compound  symmetry  theory  result
CaPtInSn  C2/m, monoclinic  r2SCAN  elastic modulus c$_{44}$ 64.2 GPa; elastic modulus c$_{55}$ 44.2 GPa; elastic modulus c$_{66}$ 34.2 GPa; elastic modulus c$_{15}$ 1.6 GPa; elastic modulus c$_{25}$ 4.6 GPa; elastic modulus c$_{35}$ 0.8 GPa
SrBe$_2$MnF$_8$  C2/m, monoclinic  r2SCAN+U  calculated E$_{gap}$ 4.76 eV
Y$_6$InGe$_2$Te$_3$  C2/m, monoclinic  r2SCAN+rVV10  interband contribution to ε$_2$ at 0.5 eV 26; interband contribution to ε$_2$ at 0.75 eV 18; interband contribution to ε$_2$ at 1 eV 16; interband contribution to ε$_2$ at 1.25 eV 14; interband contribution to ε$_2$ at 1.5 eV 12; interband contribution to ε$_2$ at 2 eV 9.3
La$_2$HfIr$_4$Ge$_3$  P-4m2, tetragonal  r2SCAN  absorption cross section per unit volume of a small sphere in water from 400 to 700 nm 11 μm²/μm³; absorption cross section per unit volume of a small sphere in water from 700 to 1350 nm 6.1 μm²/μm³
Eu$_5$Sn$_2$As$_6$  Pbam, orthorhombic  r2SCAN+rVV10  interband contribution to ε$_2$ at 3 eV 12; interband contribution to ε$_2$ at 5 eV 9.8
ScHf2Al3  Imma  r2SCAN  scandium electric field gradient (V$_{zz}$) 0.36 ×10²¹ V/m²; scandium electric field gradient (EFG) asymmetry parameter 0.69; magnitude of the Sc quadrupole coupling constant 1.91 MHz; highest nuclear quadrupole resonance frequency of scandium 0.388 MHz
Y4Pd12Al  Im-3m  r2SCAN  absorption cross section per unit volume of a small sphere in water from 400 to 700 nm 13 μm²/μm³; absorption cross section per unit volume of a small sphere in water from 700 to 1350 nm 3.4 μm²/μm³
Zr6FePd2  P-62m  r2SCAN  average Bader charge of Zr 0.97 e; average Bader charge of Fe -2.00 e; average Bader charge of Pd -1.91 e
K$_2$Pb(OH)$_6$  R-3, rhombohedral  r2SCAN  E$_{form}$ -1.27 eV/atom
C$_8$H$_8$HgN$_4$S$_2$  Fdd2, orthorhombic  r2SCAN+rVV10  E$_{form}$ 0.04 eV/atom
FeRh$_2$O$_6$  P-31m, trigonal  r2SCAN+U  interband contribution to ε$_2$ at 0.5 eV 31; interband contribution to ε$_2$ at 0.75 eV 19; interband contribution to ε$_2$ at 1 eV 10; interband contribution to ε$_2$ at 1.25 eV 5.2; interband contribution to ε$_2$ at 1.5 eV 3.7; interband contribution to ε$_2$ at 2 eV 6.7
Y$_3$GaSe$_6$  Cmc2$_1$, orthorhombic  r2SCAN+rVV10  shortest Ga–Se bond length 2.39 Å; shortest Y–Se bond length 2.79 Å
Tl2NiPu3O12  P-1  r2SCAN+U  saturation magnetic polarisation J$_s$ 0.23 T
Ba$_5$Ga$_4$  C2/m, monoclinic  r2SCAN  magnetic moment per atom 0.07 Bohr magnetons per atom
Na$_2$UPu$_2$S$_6$  C2/m, monoclinic  r2SCAN+rVV10  average Bader charge of Na 0.87 e; average Bader charge of U 2.11 e; average Bader charge of Pu 1.81 e; average Bader charge of S -1.24 e
Ca$_2$Rh$_4$InGe$_3$  P-4m2, tetragonal  r2SCAN  optical reflectivity R at 450 nm 51 %; optical reflectivity R at 550 nm 56 %; optical reflectivity R at 633 nm 61 %; optical reflectivity R at 650 nm 62 %